| Crystal | Space group | Case | Method | Lowest optical phonon at the zone centre (negative if imaginary) [cm⁻¹] |
|---|---|---|---|---|
| ordered In0.25Al0.75Sb0.25As0.75 | P3m1, no. 156 | - | PBEsol | 36.37 |
| CuO (cupric oxide) | F-43m, no. 216 | +1.2% [110] uniaxial strain | LDA | 378.2 |